First-principles data

We ran TM on the (10-11) surface of Pd2Ni2Zn3 [R-3m] (10.5 Å film) and found that its work function is 4.26 eV.
We ran rev-vdW-DF2 on a (100)-oriented film of Hf₂Si₂Ta (with a thickness of about 14 Å, orientation given in the ordered crystal's own axes) and found that its work function is 4.20 eV.
We ran DFT (PBEsol) on a Cu₄RhZn₅(101) slab [P4/mmm, #123] (11.6 Å thin film) and found that its work function is 4.37 eV.
When an In₂Mg₃Ni₂(0001) slab [R3̄m, #166] (13.9 Å thin film) is calculated with rev-vdW-DF2, the work function is 2.99 eV.